{"formula": "titanium monoxide", "case": "film, in (10-11) orientation,, about 7 Å thick, with S for the outermost O", "xc": "LDA", "electronic DOS in a window of about ±0.2 eV centered on the Fermi energy [states/eV per atom]": 0.706}
{"formula": "tetragonal RuFe2Ni", "sg": "P4/mmm, No. 123", "case": "(110) surface plane, 4.2 Å film", "xc": "GGA-PBE", "electronic DOS in a window of about ±0.2 eV centered on the Fermi energy [states/eV per atom]": 1.238, "spin polarization near E_F [%]": 9.55, "largest local magnetic moment (spin contribution) [μB]": 3.021}
{"formula": "orthorhombic Co2NiSi6", "sg": "Immm, No. 71", "case": "(100) surface plane, 3.8 Å film", "xc": "WC", "electronic DOS in a window of about ±0.2 eV centered on the Fermi energy [states/eV per atom]": 0.530}
{"formula": "monoclinic TiZrTe4", "sg": "P2/m, No. 10", "case": "freestanding sheet, 1 layer", "xc": "revPBE", "remark": "doubtful: the k-mesh, or the interpolation on it, may be too coarse", "electronic DOS in a window of about ±0.2 eV centered on the Fermi energy [states/eV per atom]": 0.294}
{"formula": "tetragonal TeSe", "sg": "P4/mmm, No. 123", "case": "(001) surface plane, 9.4 Å film", "xc": "GGA-PBEsol", "electronic DOS in a window of about ±0.2 eV centered on the Fermi energy [states/eV per atom]": 0.562}
{"formula": "tetragonal Ca2Au2Pb", "sg": "P4/mbm, No. 127", "case": "(100) surface plane, 11.7 Å film", "xc": "LDA", "remark": "doubtful", "electronic DOS in a window of about ±0.2 eV centered on the Fermi energy [states/eV per atom]": 0.492}
{"formula": "Ta", "sg": "Im-3m", "case": "(110) surface, 7.0 Å film", "xc": "GGA-PBE", "electronic DOS in a window of about ±0.2 eV centered on the Fermi energy [states/eV per atom]": 1.371}
{"formula": "TaWO4", "sg": "Cmmm", "case": "(010) surface, 14.2 Å film", "xc": "GGA-PBE", "electronic DOS in a window of about ±0.2 eV centered on the Fermi energy [states/eV per atom]": 0.438}